First-principles data

At the DFT-HSE06 level, KAg3Te2 (C2/m) shows a calculated least direct gap of 1.00 eV, a calculated band gap with spin-orbit coupling of 0.80 eV and a calculated least direct gap with spin-orbit coupling of 0.85 eV.
According to DFT-HSE06, La<sub>2</sub>AgCuO<sub>2</sub>Te<sub>2</sub> (#115) has a calculated least direct gap of 2.60 eV, a calculated band gap with spin-orbit coupling of 2.15 eV and a calculated least direct gap with spin-orbit coupling of 2.36 eV.
According to DFT-HSE06, LiMn(SO4)F (P-1) has a calculated least direct gap of 6.05 eV.
At the DFT-HSE06 level, ordered K<sub>0.5</sub>Li<sub>0.5</sub>BBr<sub>4</sub> (#148) shows a calculated least direct gap of 5.97 eV, a calculated band gap with spin-orbit coupling of 5.82 eV and a calculated least direct gap with spin-orbit coupling of 5.91 eV.
At the DFT-r2SCAN level, Na7S6U (#146) shows a calculated least direct gap of 1.48 eV and a calculated band gap with spin-orbit coupling of 1.23 eV.
According to r2SCAN+rVV10, C14H13BrF4N2O (P-1) has a calculated least direct gap of 3.12 eV.
According to DFT-HSE06, LiCa<sub>2</sub>InO<sub>4</sub> (#10) has a calculated least direct gap of 4.35 eV and a calculated band gap with spin-orbit coupling of 4.32 eV.
According to DFT-HSE06, SrNi<sub>2</sub>TeO<sub>6</sub> (#146) has a calculated least direct gap of 3.60 eV and a calculated band gap with spin-orbit coupling of 3.58 eV.
At the DFT-HSE06 level, CaB<sub>2</sub>Se<sub>6</sub> (#64) shows a calculated least direct gap of 2.24 eV and a calculated band gap with spin-orbit coupling of 2.24 eV.
According to DFT-r2SCAN, MgCu<sub>2</sub>P<sub>4</sub> (#70) has a calculated least direct gap of 0.44 eV.
At the DFT-HSE06 level, CaIO6Sc (#163) shows a calculated least direct gap of 4.86 eV, a calculated band gap with spin-orbit coupling of 4.77 eV and a calculated least direct gap with spin-orbit coupling of 4.86 eV.
At the r2SCAN+U level, Sr<sub>2</sub>CrAmO<sub>6</sub> (#14) shows a calculated least direct gap of 0.80 eV and a calculated band gap with spin-orbit coupling of 0.69 eV.
At the DFT-HSE06 level, holmium tribromide (#12) (remark: 4f levels left out) shows a calculated least direct gap of 4.92 eV.
According to DFT-HSE06, TiBr<sub>2</sub>F (#71) has a calculated least direct gap of 2.65 eV.
At the DFT-r2SCAN level, KEu(CO<sub>3</sub>)<sub>2</sub> (#15) shows a calculated least direct gap of 0.42 eV.
According to DFT-HSE06, Ag<sub>2</sub>Mg<sub>2</sub>SeO<sub>6</sub> (#12) has a calculated least direct gap of 2.58 eV and a calculated band gap with spin-orbit coupling of 2.34 eV.